Computed values

* a-InZnO (In:Zn = 1:2), O atom (bonded to 1 In and 3 Zn; 3.16 Å from the defect) at interstitial H (charge +1; as a hydroxyl; nearest metals Zn at 2.3 Å, In at 2.5 Å, In at 2.6 Å, In at 2.8 Å and In at 2.9 Å): r2SCAN meta-GGA (remark: such values missed their lab check; a learned potential made the glass) ¹⁷O C_Q 2.67 MHz, electric-field-gradient (EFG) asymmetry η 0.20